Calculated properties

Q: What does LAK on r2SCAN geometries give for an O atom (bonded to 1 In and 3 Zn at 2.00 to 2.19 Å) in amorphous indium gallium zinc oxide with an atomic ratio of In:Ga:Zn = 1:1:4 (defect-free quenched configuration #2) (remark: such values missed their lab check; a learned potential made the glass)?
A: The ¹⁷O C_Q is 2.06 MHz.

Q: What does harmonic transition-state theory on optB88-vdW//rev-vdW-DF2 give for the reaction Al(C2H5)(Cp)* → Al(Cp)* + C2H5* on Al-terminated Al3Ti(110) (remark: the same calculation in rev-vdW-DF2 missed its lab check on barriers; the saddle has no imaginary mode on a rigid slab)?
A: The base-10 logarithm of the forward reaction rate constant in s⁻¹ at 200 °C is 11.5, the base-10 logarithm of the forward reaction rate constant in s⁻¹ at 300 °C is 11.7, the base-10 logarithm of the forward reaction rate constant in s⁻¹ at 400 °C is 11.8 and the log10 of the reverse rate coefficient in s⁻¹ per surface site at 300 °C, for unit coverages of the reacting species is 11.1.

Task: estimate the B3LYP-D4/C-PCM result for the first intermediate in the aqueous cleavage of the Si-Si bond of Si(OH)F2-SiH3 (a cluster model of silicon) by HF2⁻ (3 further explicit waters, etchant at 1 mol/L, associative path; at this point: adduct).
Answer: d(Si–Si) for the bond to the leaving group 2.348 Å

Task: estimate the DD-RSH-CAM + a hydrogenic model with r2SCAN's band mass result for interstitial silver in cassiterite (stannic oxide) (remark: a lower state may be missing; less sure for a partly filled d or f shell; the host's gap may be too wide; this method missed its lab check).
Answer: charge-state transition level (+/0) referenced to the VBM 4.12 eV and charge-state transition level (+/0) under the CBM 0.03 eV

Q: What does r2SCAN ΔSCF on r2SCAN+rVV10 geometries give for a Si atom (in C3H7Cl2Si; bonded to C and 2 Cl, and to Si of the surface) of the adsorbed product of the step Si-H* + Si(nPr)Cl3 → Si-Si(nPr)Cl2* + HCl on Si(100)-(2×1), with one H on each dimer atom (coverage 0.85 per nm²) (remark: not checked against measurements; the product may have lower forms)?
A: The core-level Si 2p3/2 binding-energy shift (relative to Si bonded to C and 3 Cl in gaseous Si(nPr)Cl3) is -2.73 eV, the initial-state part of the Si 2p3/2 shift (relative to Si bonded to C and 3 Cl in gaseous Si(nPr)Cl3) is -0.82 eV and the final-state (screening) part of the Si 2p3/2 shift (relative to Si bonded to C and 3 Cl in gaseous Si(nPr)Cl3) is -1.91 eV.

Q: What does HSE06 hybrid DFT give for KHg2 in Imma (structure optimized with r2SCAN, axes chosen so that c > b > a)?
A: The G/A (ballistic) across (001) is 0.370 ×10¹⁵ S/m², the G/A (ballistic) across (100) is 0.421 ×10¹⁵ S/m², the G/A (ballistic) across (010) is 0.461 ×10¹⁵ S/m², the G/A (ballistic) across (110) is 0.430 ×10¹⁵ S/m², the G/A (ballistic) across (101) is 0.404 ×10¹⁵ S/m² and the G/A (ballistic) across (011) is 0.403 ×10¹⁵ S/m².

Task: estimate the rev-vdW-DF2//r2SCAN+rVV10 result for the reaction N-H* + PH2(tBu) → N-PH2* + isobutane (PH2(tBu) = (tert-butyl)phosphine) on amorphous Si3N4 with surface densities of 4.3 NH2 and 4.3 NH per nm² (1.16 nm² supercell) (remark: not checked against measurements; its edge-sharing tetrahedra may be unusually reactive; one patch of a glass that a learned potential made; the slab has a lower form).
Answer: energy of the adsorbed products relative to the separated reactants -0.45 eV, reaction energy between isolated reactants and isolated products -0.15 eV, ΔE_rxn (separated reactants → separated products, surface annealed) -0.31 eV and desorption energy E_des of the gas-phase product 0.30 eV

Q: What does harmonic transition-state theory on RPBE//rev-vdW-DF2 give for the reaction NbH2Cp2* → NbH2(Cp)* + (Cp)* on Si-terminated NbSi2(10-12) (remark: a much lower path may exist; the saddle is mainly another motion than the bond's breaking)?
A: The base-10 logarithm of the forward reaction rate constant in s⁻¹ at 200 °C is -9.2, the base-10 logarithm of the forward reaction rate constant in s⁻¹ at 300 °C is -5.3 and the base-10 logarithm of the forward reaction rate constant in s⁻¹ at 400 °C is -2.7.

Q: What does PBEsol ΔSCF on r2SCAN+rVV10 geometries give for a Hf atom (in C9H17HfN2; bonded to 2 N and 5 C, and to 2 O of the surface) of reacted HfCp(NMe2)3 (split into C9H17HfN2 (on Mo and O) and C2H6N (on Mo)) on Mo(110)-(2×1) with 0.5 ML of O in threefold hollow sites (at a coverage of 0.89/nm²) (remark: not checked against measurements; other products may be lower; less sure for a transition metal in a compound)?
A: The core-level Hf 4f7/2 binding-energy shift (relative to Hf bonded to 3 N and 5 C in gaseous HfCp(NMe2)3, after adding the adsorbate-free surface's work function) is 0.71 eV.

Q: What does transition-state theory on rev-vdW-DF2//r2SCAN+rVV10 give for the etch step (*Ge)GeCl3 + H(g) → *Ge• + GeHCl3(g) (H• breaking the last Ge-Ge back bond; once the site has reacted with 2 Cl2) on (2×1) Ge(100) with Cl on every dimer atom, one each (1.28 nm² surface cell) (remark: r2SCAN+rVV10 missed its lab check on barriers; includes the strain of a crowded layer; semilocal DFT tends to lower or remove radicals' barriers)?
A: The common logarithm of the reaction frequency per free site in s⁻¹ at 25 °C, gas supplied at 1 Torr is 2.8, the common logarithm of the reaction frequency per free site in s⁻¹ at 250 °C, gas supplied at 1 Torr is 3.8 and the common logarithm of the reaction frequency per free site in s⁻¹ at 600 °C, gas supplied at 1 Torr is 4.3.

Q: What does harmonic transition-state theory on RPBE//rev-vdW-DF2 give for the reaction RuHCl(CO)3* → RuCl(CO)3* + H* on Ru(0001) (remark: a ligand is bound by another atom than usual)?
A: The base-10 logarithm of the forward reaction rate constant in s⁻¹ at 200 °C is 13.0, the base-10 logarithm of the forward reaction rate constant in s⁻¹ at 300 °C is 13.1 and the base-10 logarithm of the forward reaction rate constant in s⁻¹ at 400 °C is 13.1.

Task: estimate the HSE06 hybrid DFT result for C on O's site next to F on O's site in beta-Ga2O3 in C2/m (charge 0, spin 1/2, on the O site with 3 Ga at a mean 1.91 Å and the O site with 3 Ga at a mean 1.87 Å, about C1 symmetry, nucleus: Ga with 1 C at 1.87 Å and 3 O at 1.87 to 1.90 Å, 1.87 Å from the atom with the most spin) (remark: this charge is never the stable one; the isotropic part lacks core polarization).
Answer: A_iso(⁶⁹Ga) -185 MHz and anisotropic part (A∥ − a_iso)/2 of the ⁶⁹Ga hyperfine interaction 6.71 MHz